Calculated properties

| Compound | Space group | System | Method | Remark | Result |
|---|---|---|---|---|---|
| CsVCl6 | C2/m | - | GGA-PBEsol | doubtful | hole mass (harmonic mean over directions) 2.125 m_e |
| Ca5Se4Te | I4/m | (001) facet, 11.9 Å thick | HSE12+SOC | - | ionization energy 5.29 eV |
| Sc5N4 | R-3m | - | LDA | - | density of states within about 0.4 eV of the Fermi level 0.312 states/eV per atom |
| Zr2NiCu | P21/m | (010) surface, 8.3 Å film | r²SCAN+rVV10 | - | calculated band gap 0.00 eV |
| Ti5In4Al | P4/mmm | (101) facet, 11.6 Å thick | r²SCAN+SOC | - | work function 3.66 eV |
| SnPtO4 | I41md | (110) facet, 9.3 Å thick | HISS+SOC | - | calculated band gap 2.83 eV |
| Zr3FeAl3Si2 | P-62m | (10-10) surface, 22.8 Å film | r²SCAN | - | work function 3.61 eV |
| Pt2SSe2Te | P21 | - | HSE12+SOC | - | calculated band gap 1.94 eV |
| NbCu2Zn3 | P4/mmm | (110) facet, 4.0 Å thick | r²SCAN | - | work function 4.36 eV |
| MgNi2In4 | R-3m | - | GGA-PBEsol | - | elastic constant C33 102.0 GPa; elastic constant C44 30.82 GPa; Poisson's ratio (Hill average) 0.314; longitudinal speed of sound in a polycrystal 3.898 km/s; transverse speed of sound in a polycrystal 2.031 km/s; elastic Debye temperature 247.9 K |
| ScBi2SbSe6 | Cm | 2D form, 2 monolayers | HISS | - | electron effective mass 0.21 electron masses |
| NiCuIn4 | P4/mmm | (101) facet, 3.6 Å thick | r²SCAN | - | density of states within about 0.2 eV of the Fermi level 0.514 states/eV per atom |
| HgSbAs | P3m1 | (11-20) facet, 4.0 Å thick | r²SCAN+SOC | - | electron affinity 4.41 eV |
| CaRh2Ge2 | I4/mmm | (100) surface, 8.2 Å film | GGA-PBEsol | - | work function 4.20 eV |
| Au2GeBi2 | P-1 | (110) facet, 7.7 Å thick | GGA-PBEsol | - | work function 4.01 eV |
| CdHgS2 | Pmc21 | (010) facet, 7.2 Å thick | PBEsol+D3(BJ) | - | ionization energy 5.89 eV |
| Ir2Sn3 | C2/c | (010) surface, 9.0 Å film | r²SCAN | - | work function 4.27 eV |
| Ta4NbIr5 | P4/mmm | - | r²SCAN | - | formation energy -0.63 eV per atom |
| TiTaPtAl3 | Amm2 | Ir substituting for Pt, 1 in 6 | BEEF-vdW | - | density of states within about 0.4 eV of the Fermi level 0.519 states/eV per atom |
| TlI3 | Pnma | (001) facet, 19.1 Å thick | GGA-PBEsol | - | calculated smallest direct gap 1.633 eV |
| Ga2In3BAsSb5 | Pmm2 | - | r²SCAN | - | density 5.645 g/cm³; mean distance to the nearest neighbour 2.544 Å; lattice constant a 4.307 Å; lattice constant b 12.92 Å; lattice constant c 6.230 Å; mean distance from B to its 4 nearest neighbours 2.402 Å |
| LiZnSc4Ni2 | P4/mmm | - | GAM | - | volume 18.2 Å³ per atom |
| cubic perovskite BaNbO3 | Pm-3m | Y substituting for Ba, 1 in 8 | r²SCAN | - | lattice constant a 4.097 Å; change in volume per atom -0.245 % |
| Cs2TeCl4I2 | I4/mmm | - | GGA-PBEsol | - | calculated band gap 1.67 eV |